First-principles data

With HSE06, we obtain for Mo(i) in Bi3SbTe6 (space group R-3m) (ordered alloy) (remark: a lower state may be missing; spin-orbit coupling matters here, and is left out; less sure for a partly filled d or f shell; a charge may not be stable; this method missed its lab check) a triple donor level (+3/+2) above Ev of 0.53 eV, a triple donor level (+3/+2) below Ec of 0.19 eV, a double donor level (+2/+1) above Ev of 0.65 eV, a double donor level (+2/+1) below Ec of 0.07 eV, a donor level (+1/0) above Ev of 0.72 eV and a donor level (+1/0) below Ec of 0.00 eV.
With r2SCAN on HSE06 geometries, we obtain for the O(i)-Si(Zr) associate in monoclinic zirconium oxide (space group P2_1/c) (charge -1, spin 1/2, about C1 symmetry, nucleus: O with 1 Si at 1.63 Å and 1 Zr at 2.26 Å, part of the defect and with the most spin) (remark: this charge is never the stable one; in a test radical the isotropic part was over 25% off the all-electron value) a ¹⁷O hyperfine coupling (Axx + Ayy + Azz)/3 of -111 MHz and an axial component of the ¹⁷O hyperfine tensor, (A∥ − A_iso)/2 of -77.6 MHz.